Within rVV10, Mo3S5Te (#8) is found to have a calculated VBM–CBM gap of 0.67 eV.